Simulation summary

ωB97X-D3(BJ) run on an intermediate of the gas-phase ligand exchange Ir(acac)(cod) + Al(CH3)2Cl → Ir(cod)Cl + Al(acac)(CH3)2, singlet, with both the old and the new bonds; acac: acetylacetonate, cod: 1,5-cyclooctadiene finished: Ir-O internuclear distance for the bond broken in going from reactants to products = 2.12 Å, Ir-O Mayer bond order (bond broken by the reaction) = 0.32, Al-Cl internuclear distance for the bond broken in going from reactants to products = 2.29 Å, Al-Cl Mayer bond order (bond broken by the reaction) = 0.68, Ir-Cl bond distance (bond that forms during the reaction) = 2.43 Å, iridium-chlorine bond order from Mayer analysis for the bond that the reaction forms = 0.42